Task: estimate the r2SCAN+SOC result for holes in CsHSO4 (P21/c, No. 14) (remark: The holes are so heavy that they may hop rather than move in bands, which the calculation assumes).
Answer: Seebeck coefficient at 900 K (doping 1e+18 per cm³) 858 μV/K, Seebeck coefficient at 900 K (doping 1e+19 per cm³) 660 μV/K, Seebeck coefficient at 900 K (doping 1e+20 per cm³) 461 μV/K and Seebeck coefficient at 900 K (doping 1e+21 per cm³) 260 μV/K